Calculated properties

When hexagonal Ta₄CN₃ in P6₃/mmc is calculated with r²SCAN, the crystal density is 14.89 g/cm3, the formation energy ΔE_cp relative to the most competing phases is 50 meV/atom, the cohesive energy is 7.87 eV atom⁻¹ and the DOS at the Fermi level is 0.21 per eV per atom.
When orthorhombic NbIBr₂Cl in Immm is calculated with r2SCAN+rVV10, the crystal density is 4.56 g/cm3, the formation energy ΔE_cp relative to the most competing phases is 26 meV/atom and the cohesive energy is 3.57 eV atom⁻¹.
When rhombohedral Mn₂Tl₁₅S₃ in R3̄m is calculated with r2SCAN+rVV10, the crystal density is 10.23 g/cm3, the formation energy ΔE_cp relative to the most competing phases is 32 meV/atom, the cohesive energy is 2.82 eV atom⁻¹ and the DOS at the Fermi level is 0.41 per eV per atom.
We ran r²SCAN on trigonal LiCoPdF₆ in P3̄1c and found that its crystal density is 4.82 g/cm3 and its cohesive energy is 3.92 eV atom⁻¹.